Stillinger-Weber (force field) predicts that ZnHg2SSe2 (P3m1) (remark: without LO-TO splitting) has a highest-frequency Γ mode without LO–TO splitting of 412 cm-1. GGA-PBEsol predicts that InAl2Ir3Ru3Zr3 (Imm2) has a ΔEf of -0.75 eV atom⁻¹.